First-principles data

When L11 NiCu (R-3m) is calculated with AM05, the computed energy gap is 0.00 eV.